According to DFT (LDA), the orthorhombic Cd$_{2}$SnO$_{4}$(110) surface (9.7 Å thick) has an ionization potential of 5.50 eV.

According to DFT (LDA), a 2D slab of Bi2 Sb1 Sc1 Te6 (Pm) (2L) (remark: doubtful) has an ionization potential of 5.55 eV.

According to r2SCAN+rVV10, the (11-20) surface of RbK3Na2As2 (P3m1) (10.6 Å film) has an ionization potential of 2.81 eV.

According to sX-LDA, a 2D slab of As1 Ge3 P2 (C2/m) (2L) has an ionization potential of 5.47 eV.

According to DFT-HSE06, the Br3 K1 Sr1(110) surface (Cmcm) (12.6 Å thick) has an ionization potential of 7.20 eV.

At the r2SCAN+D4 level, the (11-20) surface of SrHOCl (P63mc) (10.3 Å film) shows an ionization potential of 6.19 eV.

According to r2SCAN+D4, the Al3 In1 P4(010) surface (Cm) (5.9 Å thick) has an ionization potential of 5.90 eV.

According to DFT-PBEsol, the Al2 As2 B1 P1(11$\bar{2}$0) surface (P3m1) (5.6 Å thick) has an ionization potential of 4.76 eV.